DFT results

Formula & Functional & Remark & Result \\
\hline
elementary step HN(CH₃)₂* + * → CH₃NHCH₂* + H* on Ru(0001) & harmonic transition-state theory on optB88-vdW//rev-vdW-DF2 & the same calculation in rev-vdW-DF2 missed its lab check on barriers & log10(kf/s⁻¹) at 200 °C 6.0; log10(kf/s⁻¹) at 300 °C 7.1; log10(kf/s⁻¹) at 400 °C 7.9; log10 of the reverse rate constant in s⁻¹ at 300 °C, per site at unit coverages 4.9; base-10 logarithm of the reactive sticking coefficient at 300 °C 0.0 \\
the reaction MoCp(CO)* → Mo(Cp)* + CO* on Mo(111) & harmonic transition-state theory on rev-vdW-DF2 & this method missed its lab check on barriers & log10(kf/s⁻¹) at 200 °C 11.6; log10(kf/s⁻¹) at 300 °C 11.9; log10(kf/s⁻¹) at 400 °C 12.1; log10 of the reverse rate constant in s⁻¹ at 300 °C, per site at unit coverages 6.8 \\
the reaction CH3CH2CH2* → CH3CH2CH* + H* on Rh(211) & harmonic transition-state theory on r²SCAN+rVV10//rev-vdW-DF2 & the same calculation in rev-vdW-DF2 missed its lab check on barriers; the slab's lower magnetic state isn't used & log10(kf/s⁻¹) at 200 °C 10.5; log10(kf/s⁻¹) at 300 °C 10.9; log10(kf/s⁻¹) at 400 °C 11.3; log10 of the reverse rate constant in s⁻¹ at 300 °C, per site at unit coverages 8.0 \\
elementary step CH₂* + * → CH* + H* on Ir(111) & harmonic transition-state theory on optB88-vdW//rev-vdW-DF2 & the same calculation in rev-vdW-DF2 missed its lab check on barriers; the saddle is mainly another motion than the bond's breaking & log10(kf/s⁻¹) at 200 °C 11.9; log10(kf/s⁻¹) at 300 °C 12.0; log10(kf/s⁻¹) at 400 °C 12.1; log10 of the reverse rate constant in s⁻¹ at 300 °C, per site at unit coverages 5.5 \\